Calculated properties

According to DFT (PBEsol), Cd substituting for Ga (4-fold site) in SrGa<sub>4</sub> in I4/mmm, no. 139 (dopant: Cd, 5%) has a mean density of states in a window of roughly ±0.4 eV centred on E<sub>F</sub> of 0.250 states/eV per atom. According to DFT (PBE), C substituting for N (next to 4 Nb and 2 Ti) in TiNbN2 in Pmm2 (25% C) has a mean density of states in a window of roughly ±0.4 eV centred on E<sub>F</sub> of 0.672 states/eV per atom.